Calculated properties

monoclinic Al3Cr (space group C2/m, monoclinic)
functional: DFT-r2SCAN
stiffness coefficient c44: 92.7 GPa
stiffness coefficient c55: 71.0 GPa
stiffness coefficient c66: 98.1 GPa
stiffness coefficient c15: 3.8 GPa
stiffness coefficient c25: 4.9 GPa
stiffness coefficient c35: -12.0 GPa

C22H32NiO4P2S4 (space group P-1)
functional: r2SCAN+rVV10
stiffness coefficient c11: 25.8 GPa
stiffness coefficient c12: 8.6 GPa
stiffness coefficient c13: 8.3 GPa
stiffness coefficient c22: 16.3 GPa
stiffness coefficient c23: 9.4 GPa
stiffness coefficient c33: 13.6 GPa

monoclinic N3O2Ti8 (space group C2/m, monoclinic)
functional: DFT-r2SCAN
remark: elastically unstable
stiffness coefficient c46: -49.7 GPa

monoclinic F8TiZn2 (space group C2/m, monoclinic)
functional: DFT-r2SCAN
stiffness coefficient c44: 26.5 GPa
stiffness coefficient c55: 16.1 GPa
stiffness coefficient c66: 19.6 GPa
stiffness coefficient c15: -22.9 GPa
stiffness coefficient c25: -3.1 GPa
stiffness coefficient c35: -6.1 GPa